Cd on In's site in bixbyite In2O3 (Ia-3) (on the In site with 6 O neighbours at a mean 2.19 Å, net spin 1 μB at charge 0 and 0 μB at charge -1) was studied in HISS (remark: such values missed their lab check), where its Franck–Condon relaxation energy in charge state 0 after a vertical transition from charge state -1 equals 0.64 eV, its Huang–Rhys factor for lattice relaxation after the charge-state change -1 → 0, evaluated in charge state 0 equals 14, its effective phonon energy ħΩ in charge state 0, along the 0/-1 configuration coordinate equals 37 meV, its Franck–Condon relaxation energy in charge state -1 after a vertical transition from charge state 0 equals 0.75 eV, its Huang–Rhys factor for lattice relaxation after the charge-state change 0 → -1, evaluated in charge state -1 equals 16 and its effective phonon energy ħΩ in charge state -1, along the 0/-1 configuration coordinate equals 40 meV.